Simulation summary

[HISS] CaYZn4 [Immm]: density of states N(E) averaged over approximately E_F ± 0.2 eV = 0.403 states/eV per atom
[DFT (r2SCAN)] CaTaIr2Al [I-4m2]: calculated band-gap energy = 0.0 eV
[DFT (r2SCAN)] Ti3CoIr2Al6 [Cmmm]: density of states N(E) averaged over approximately E_F ± 0.4 eV = 0.610 states/eV per atom, Γ-point frequency of the computational cell's topmost phonon branch = 382.6 cm^-1, mixing enthalpy with respect to P4/mmm TiCoAl2 and P4/mmm TiIrAl2 = -0.658 meV atom⁻¹
[DFT (r2SCAN)] LuAg2 [I4/mmm]: ρ(300 K) = 8 μΩ-cm
[hybrid DFT (HSE06)] L12 Ni3Ga: V/N = 11 Å³ per atom
[DFT (r2SCAN)] Sc2InGaN4 [Pm]: frequency of the lowest Γ-point optical mode (negative values denote imaginary frequencies) = 107.5 cm^-1
[DFT (r2SCAN)] Pb2CaMoO6 [C2/m]: electron effective mass m* = 0.85 m0
[DFT (r2SCAN)] Ni2Si3 [P6_3/mmc], in the unit cell of Pt2Si3 (remark: without LO-TO splitting): highest phonon wavenumber at q = 0 (without LO–TO splitting) = 263 cm^-1
[rVV10] SrZnAsI [R-3m] (remark: without LO-TO splitting): highest phonon wavenumber at q = 0 (without LO–TO splitting) = 189 cm^-1
[hybrid DFT (HSE06)] Pb3Ge2S3Se2 [R3m], in the unit cell of Pb3Sn2S3Se2 (remark: doubtful: the cells may differ in a second way, such as a distortion that only some of them made, so their differences needn't come from the stated change): calculated minimum direct band gap = 1.119 eV
[DFT (LDA)] Ti3In [I4/mmm] (remark: doubtful: it includes the strain energy of another functional's geometry): ΔE relative to Pm-3m = 1.41 meV atom⁻¹
[MACE-MPA-0 (machine-learned potential)] Fe2Pd4CuPt [Cmmm], P = 8 GPa: V/N = 14 Å³ per atom
[DFT (r2SCAN)] SnPb2Se3 [P-3m1]: frequency of the lowest Γ-point optical mode (negative values denote imaginary frequencies) = -25.94 cm^-1
[HSE06+D3(BJ)] Hf2ZrTiS4Se4 [C2/m]: V/N = 22 Å³ per atom
[MACE-MPA-0 (machine-learned potential)] WRu2Cu [Fm-3m] (remark: without LO-TO splitting): highest phonon wavenumber at q = 0 (without LO–TO splitting) = 184 cm^-1
[HSE03] SrSnZnSb2 [Cmc2_1], in the unit cell of BaSnZnSb2: calculated band-gap energy = 0.0 eV